DFT results

Within HSE06 hybrid DFT, thallium dysprosium selenide (TlDySe2) (R-3m) (remark: 4f levels left out) is found to have a calculated band gap of 1.77 eV.
potassium gallium telluride (KGaTe2) (I-42d) was studied in HSE06+D3, where its calculated band gap equals 2.15 eV.